DFT results

When VFe4Ni3 [Immm] is calculated with r2SCAN, the saturation magnetization is 1.37 T and the DOS spin polarization at EF is -30 %. When C26H38N6Ni [C2/m] is calculated with r2SCAN+rVV10, the computed smallest direct band-gap energy Eg,dir is 3.68 eV.